DFT results

crystal; space group; theory; energy of formation [eV per atom]
Ir3Pd; R-3m; MACE-MPA-0 (machine-learned potential); 0.0